Computed values

## Y3Ni2PtIn3 (P-62m)
r²SCAN results
colour CIELAB (L*): 77
colour CIELAB (a*): -3
colour CIELAB (b*): -2
colour CIELAB (C*): 4

## ZrRhCuAl (F-43m)
r²SCAN results
colour CIELAB (L*): 72
colour CIELAB (a*): -4
colour CIELAB (b*): -6
colour CIELAB (C*): 7

## La2Cu3AgAs4 (P-4m2)
r²SCAN results
colour CIELAB (L*): 76
colour CIELAB (a*): 1
colour CIELAB (b*): -1
colour CIELAB (C*): 1

## Pt3Cu2 (P-3m1)
r²SCAN results
colour CIELAB (L*): 85
colour CIELAB (a*): 1
colour CIELAB (b*): 5
colour CIELAB (C*): 5

## VMoNi6 (Pmm2)
r²SCAN results
colour CIELAB (L*): 86
colour CIELAB (a*): -1
colour CIELAB (b*): -2
colour CIELAB (C*): 3

## Ti3MoIr2 (Cmmm)
r²SCAN results
colour CIELAB (L*): 83
colour CIELAB (a*): -2
colour CIELAB (b*): 5
colour CIELAB (C*): 5

## Ta5As4 (I4/m)
r²SCAN results
colour CIELAB (L*): 75
colour CIELAB (a*): 0.00
colour CIELAB (b*): 3
colour CIELAB (C*): 3

## Sc8Ag2Zn (C2/m)
r²SCAN results
colour CIELAB (L*): 75
colour CIELAB (a*): 2
colour CIELAB (b*): 3
colour CIELAB (C*): 4

## Hf3Pd2Zn (P4mm)
r²SCAN results
colour CIELAB (L*): 76
colour CIELAB (a*): 2
colour CIELAB (b*): 1
colour CIELAB (C*): 2

## Mg2Cu2Ga (Immm)
r²SCAN results
colour CIELAB (L*): 81
colour CIELAB (a*): 13
colour CIELAB (b*): 0.00
colour CIELAB (C*): 13

## ThTiPt4Al2 (R-3m)
r²SCAN results
colour CIELAB (L*): 78
colour CIELAB (a*): -1
colour CIELAB (b*): 4
colour CIELAB (C*): 4

## Ir3In2Sn2 (C2/m)
r²SCAN results
colour CIELAB (L*): 75
colour CIELAB (a*): 2
colour CIELAB (b*): 5
colour CIELAB (C*): 5

## CaCu (Cmcm)
r²SCAN results
colour CIELAB (L*): 86
colour CIELAB (a*): -6
colour CIELAB (b*): 11
colour CIELAB (C*): 13

## ScZn8 (I4/mmm)
r²SCAN results
colour CIELAB (L*): 88
colour CIELAB (a*): 2
colour CIELAB (b*): 2
colour CIELAB (C*): 3

## ScNiCuSi2 (I-4m2)
r²SCAN results
colour CIELAB (L*): 72
colour CIELAB (a*): 2
colour CIELAB (b*): 0.00
colour CIELAB (C*): 2

## Nb3NiAl3Ge2 (P-62m)
r²SCAN results
colour CIELAB (L*): 76
colour CIELAB (a*): 2
colour CIELAB (b*): -2
colour CIELAB (C*): 2